the loss of one Cl atom from adsorbed AlCl3 to the Mo(321) surface, leaving AlCl2* and Cl* was studied in RPBE//rev-vdW-DF2 (remark: it probably has a faster way to split), where its activation barrier from the adsorbed reactant equals 0.16 eV and its energy of the transition state relative to the gas-phase reactant equals -2.08 eV. the reaction CH3OH* → CH3O* + H* on Ru(0001) precovered with 1.3 PhEt per nm² (1.59 nm² cell, PhEt: ethylbenzene) was studied in rev-vdW-DF2 (remark: this method missed its lab check on clean surfaces' barriers), where its activation barrier from the adsorbed reactant equals 0.54 eV and its reverse activation barrier from the separately adsorbed products equals 1.18 eV.